GeSiO4 (P-421m), neutral O vacancy (next to 1 Ge and 2 Si), 24-atom cell; B3LYP; computed max. energy gap near E_F 3.991 eV; computed energy gap between occupied and unoccupied states 3.991 eV
InGaAlBSb4 (Cm, monoclinic); GGA-PBEsol (remark: doubtful: it includes the strain energy of another functional's geometry); formation enthalpy 0.18 eV atom⁻¹
TiCl3, 2D form; GGA-PBE; DOS within ~0.4 eV of E_F 0.697 states/eV per atom; spin polarisation of the electronic states near the Fermi level 96.88 %; maximum local spin moment 0.752 Bohr magnetons
BaPbTi2O6 (R3m); GGA-PBE; ρ 6.726 g cm⁻³; average nearest-neighbor distance ⟨d_NN⟩ 2.027 Å; lattice parameter a 5.694 Å; c 14.14 Å; average distance between Ba and its 12 nearest neighbours 2.866 Å; average distance between Pb and its 12 nearest neighbours 2.877 Å